Calculations on the Br⁻ + NbBr⁺ ion-pair channel of gas-phase NbBr2 under electron impact with ωB97M-V//ωB97X-D3(BJ) (remark: not checked against measurements) yield a minimum energy thermochemically required for the reaction at 0 K of 8.12 eV.
With CCSD(T)//ωB97X-D3(BJ), we obtain for the gas-phase DI channel e⁻ + InClBr2 → 2e⁻ + InBr2⁺ + Cl (remark: not checked against measurements) a minimum energy thermochemically required for the reaction at 0 K of 11.45 eV.
Calculations on the gas-phase dissociative ionization e⁻ + Cu(hfac) → Cu⁺ + hfac + 2 e⁻ (hfac: hexafluoroacetylacetonato) with PBE0-D3(BJ)//ωB97X-D3(BJ) (remark: not checked against measurements) yield a minimum energy thermochemically required for the reaction at 0 K of 11.60 eV.
With B2GP-PLYP-D3(BJ)//ωB97X-D3(BJ), we obtain for the gas-phase dissociative electron attachment e⁻ + ZnCl(acac) → Zn(acac)⁻ + Cl (acac: acetylacetonato) (remark: not checked against measurements) a minimum energy thermochemically required for the reaction at 0 K of 3.22 eV.
Calculations on the gas-phase dissociative ionization e⁻ + SnMe2F2 → SnMeF2⁺ + CH3 + 2 e⁻ with ωB97M-V//ωB97X-D3(BJ) (remark: not checked against measurements) yield a minimum energy thermochemically required for the reaction at 0 K of 11.29 eV.
Calculations on the gas-phase dissociative ionization e⁻ + Nb(OEt)2 → Nb(OEt) + OEt⁺ (rearranged) + 2 e⁻ with B2GP-PLYP-D3(BJ)//ωB97X-D3(BJ) (remark: not checked against measurements) yield a minimum energy thermochemically required for the reaction at 0 K of 11.63 eV.
With ωB97M-V//ωB97X-D3(BJ), we obtain for the F⁻ + FeO⁺ ion-pair channel of gas-phase FeOF under electron impact (remark: not checked against measurements; a ground state's spin is unsure) a minimum energy thermochemically required for the reaction at 0 K of 10.24 eV.
Calculations on the gas-phase ion-pair formation e⁻ + GaH3(SMe2) → GaH3⁻ + Me2S⁺ + e⁻ with PBE0-D3(BJ)//ωB97X-D3(BJ) (remark: not checked against measurements) yield a minimum energy thermochemically required for the reaction at 0 K of 8.87 eV.
Calculations on the gas-phase ion-pair formation e⁻ + Si(NMe2)2(OiPr) → Si(NMe2)2⁺ + OiPr⁻ + e⁻ with r2SCAN-D4//ωB97X-D3(BJ) (remark: not checked against measurements) yield a minimum energy thermochemically required for the reaction at 0 K of 8.60 eV.
With r2SCAN-D4//ωB97X-D3(BJ), we obtain for the gas-phase dissociative electron attachment e⁻ + IrMeCl3 → IrMeCl2 + Cl⁻ (remark: not checked against measurements) a minimum energy thermochemically required for the reaction at 0 K of -1.01 eV.
Calculations on the gas-phase dissociative ionization e⁻ + Ni(CO)2(OH2) → Ni(CO)(OH2) + CO⁺ + 2 e⁻ with CCSD(T)//ωB97X-D3(BJ) (remark: not checked against measurements; some of this molecule's thresholds have a large triples correction) yield a minimum energy thermochemically required for the reaction at 0 K of 15.19 eV.
With PBE0-D3(BJ)//ωB97X-D3(BJ), we obtain for the gas-phase dissociative electron attachment e⁻ + TiCl2(NMe2) → TiCl2 + NMe2⁻ (remark: not checked against measurements) a minimum energy thermochemically required for the reaction at 0 K of 2.99 eV.
With B2GP-PLYP-D3(BJ)//ωB97X-D3(BJ), we obtain for the gas-phase dissociative electron attachment e⁻ + InMe2(dmp) → InMe2 + dmp⁻ (dmp: 3-dimethylaminopropyl) (remark: not checked against measurements) a minimum energy thermochemically required for the reaction at 0 K of 3.34 eV.
With PBE0-D3(BJ)//ωB97X-D3(BJ), we obtain for the gas-phase ion-pair formation e⁻ + C5F12 → CF3CF2CF2CF2CF2⁺ + F⁻ + e⁻ (parent molecule: perfluoropentane) (remark: not checked against measurements) a minimum energy thermochemically required for the reaction at 0 K of 10.78 eV.
With B2GP-PLYP-D3(BJ)//ωB97X-D3(BJ), we obtain for the gas-phase electron-impact dissociative ionization SOF3 + e⁻ → O⁺ + SF3 + 2e⁻ (remark: not checked against measurements) a minimum energy thermochemically required for the reaction at 0 K of 17.55 eV.
Calculations on the H⁻ + SiH2(SH)⁺ ion-pair channel of gas-phase SiH3(SH) under electron impact with B2GP-PLYP-D3(BJ)//ωB97X-D3(BJ) (remark: not checked against measurements) yield a minimum energy thermochemically required for the reaction at 0 K of 10.46 eV.